Simulation summary

Within r2SCAN, the (100) facet of monoclinic Ca₂Au₂Al intermetallic (C2/c, No. 15) (4.9 Å film) (remark: doubtful) is found to have a DOS within ~0.2 eV of EF of 0.619 states/eV per atom.
The (001) facet of orthorhombic Pt₂Cu intermetallic (Cmcm, No. 63) (9.7 Å film) was studied in r²SCAN+SOC, where its DOS within ~0.2 eV of EF equals 0.946 states/eV per atom.